Simulation summary

O/W(110) after exposure to 4 L of O₂ at 200 K / kinetic Monte Carlo on BEEF-vdW (Quantum ESPRESSO) / O* coverage: 0.72 ML
O/Ru(0001) after exposure to 1 L of O₂ at 350 K / kinetic Monte Carlo on the mean of r2SCAN and BEEF-vdW / O* coverage: 0.12 ML